First-principles data

α-titanium (P6<sub>3</sub>/mmc) | rev-vdW-DF2 (remark: doubtful) | mean Fermi velocity: 2.600 10⁵ m/s
MgHfO3 (R3m) | r2SCAN meta-GGA | lowest optical phonon at the zone centre (negative if imaginary): -71.25 cm⁻¹
LaNbO4 (P-4m2) | TPSS (remark: doubtful) | mean electron mass: 0.64 m_e
SrBiO<sub>3</sub> (P2<sub>1</sub>/c) | HSE06@PBE | computed smallest direct gap: 1.958 eV